First-principles data

Q: What does CCSD(T)//ωB97X-D3(BJ) give for the gas-phase silylation MoO2F2 + SiHCl3 → MoO2(SiCl3)F + HF (remark: not checked against measurements; its basis overbinds saddles with such heavy atoms, so the barrier is probably too low)?
A: The activation enthalpy at 298 K (from separated reactants, singlet path) is 179.0 kJ/mol.

Q: What does PW6B95-D3(BJ)//ωB97X-D3(BJ) give for the gas-phase reaction Hf(CH3O)3Cp + Si(OH)2(OSiH3)2 → Hf(OSi(OH)(OSiH3)2)(CH3O)3 + CpH (second reactant: a molecular model of a geminal silanol; surface modeled: silica) (remark: not checked against measurements)?
A: The activation enthalpy at 298 K (from separated reactants, singlet path) is 18.6 kJ/mol.